Calculated properties

Within HSE06, In substituting for Zn (next to 1 Se and 3 Te) in Zn2SeTe (space group P3m1) (1 in 18) is found to have a computed widest band gap in the vicinity of the Fermi level of 1.353 eV and a computed HOMO-LUMO gap of 0.000 eV. Experiment gives undoped ZnSe0.5Te0.5 (alloy, F-43m) a band gap of 2.12 eV.
The neutral Y vacancy (next to 1 Ga, 3 Se and 2 Te) in Y₄GaTeSe₂ (space group P2/m, #10) (supercell of 32 atoms) was studied in r2SCAN, where its D(E) averaged from about 0.4 eV below to about 0.4 eV above EF equals 0.338 states/eV per atom.
Within mBEEF, Pd₃Al (space group Pm3̄m, #221) is found to have a D(E) averaged from about 0.4 eV below to about 0.4 eV above EF of 0.681 states/eV per atom.
TaTiVSnS₈ (space group P2/m, #10) was studied in r2SCAN, where its D(E) averaged from about 0.4 eV below to about 0.4 eV above EF equals 0.235 states/eV per atom, its spin polarization P close to the Fermi level equals 64.27 % and its highest spin moment of any atom equals 1.648 μB.
A Re-for-Mn substitution in Ruddlesden-Popper Sr₃Mn₂O₇ (1-in-8 replacement) was studied in r2SCAN (remark: not the ground state; doubtful), where its computed HOMO-LUMO gap equals 0.000 eV.
Within r2SCAN, the neutral Bi vacancy (6-fold site) in ScBi₃O₆ (space group P2₁/c, #14) (supercell of 40 atoms) is found to have a mean radial shift ⟨Δr⟩ of the defect's first neighbours (negative if inward) of 0.234 Å and a largest atomic shift in the host crystal of 1.145 Å.
Within rev-vdW-DF2, SnAsSe₃ (space group P6₃mc, #186) is found to have a cell volume per atom of 24.7 A^3/atom.
The neutral Tl vacancy in LiTl₂TiCl₆ (space group R3̄, #148) (relative to the pure elements, supercell of 40 atoms) was studied in PET-OMat-S (machine-learned potential), where its formation energy equals 0.63 eV.
Within PET-OMat-S (machine-learned potential), MgPt₂In (space group I4/mmm, #139) is found to have a minimum optical phonon frequency ω_min at the Γ point (imaginary modes negative) of 72.82 cm^-1.
Within PBEsol, the neutral B vacancy (site 2 of 2) in MgTa₃B₈ (space group P6/mmm, #191) (supercell of 48 atoms) is found to have a D(E) averaged from about 0.4 eV below to about 0.4 eV above EF of 0.232 states/eV per atom.
A Te-for-Sb substitution in Ca₃NSb (space group P6₃/mmc, #194) (1-in-6 replacement) was studied in HSE06, where its computed widest band gap in the vicinity of the Fermi level equals 1.278 eV and its computed HOMO-LUMO gap equals 0.000 eV.
MgCd₂Te₃ (space group P3m1, #156) was studied in B3LYP, where its computed widest band gap in the vicinity of the Fermi level equals 1.957 eV and its computed HOMO-LUMO gap equals 1.957 eV.
Within r²SCAN+D4, the neutral Al vacancy (next to 4 Ag and 8 Al) in Ag₆Al₅ (space group Cm, #8) (33-atom cell, Al-rich growth conditions) (remark: doubtful: it includes the strain energy of another functional's geometry) is found to have a formation energy of 0.74 eV.
A Ru-for-Fe substitution (site 2 of 2) in Fe₂TlSnO₆ (space group R3, #146) (1-in-8 replacement) was studied in r2SCAN (remark: doubtful), where its D(E) averaged from about 0.4 eV below to about 0.4 eV above EF equals 0.355 states/eV per atom, its spin polarization P close to the Fermi level equals -8.33 %, its total magnetization of the cell equals 4.535 μB and its highest spin moment of any atom equals 3.873 μB.
La₅Sb₃Br (space group P6₃/mcm, #193) was studied in r2SCAN, where its D(E) averaged from about 0.4 eV below to about 0.4 eV above EF equals 0.729 states/eV per atom.
W2B (space group I4/mcm) was studied in HSE06, where its D(E) averaged from about 0.4 eV below to about 0.4 eV above EF equals 0.413 states/eV per atom.